{"formula": "RbGeAs", "sg": "P3m1", "xc": "sX-LDA", "calculated lowest direct band-gap energy E_dir [eV]": 0.473}
{"formula": "CsKCd2SPo2", "sg": "Cm", "case": "+3.6% biaxial strain in the (001) plane, other dimensions held", "xc": "HLE17", "calculated lowest direct band-gap energy E_dir [eV]": 1.630}
{"formula": "Tl2SrSnTe4", "sg": "I-42m", "xc": "MS1", "calculated lowest direct band-gap energy E_dir [eV]": 0.800}
{"formula": "NiAs-type MgSe", "case": "+3% biaxial strain in the (0001) plane, other dimensions held", "observed": "unstrained MgSe (zincblende, F-43m): band gap = 4.0 eV", "xc": "HSE12", "calculated lowest direct band-gap energy E_dir [eV]": 3.163}